Q: What does PET-OMat-S (machine-learned potential) give for hexagonal LiMg<sub>2</sub> [P-6m2, #187]?
A: The Voigt–Reuss–Hill shear modulus is 15.75 GPa, the aggregate Young's modulus Y (VRH) is 39.53 GPa and the total energy with respect to the P-3m1 structure is -11.08 meV per atom.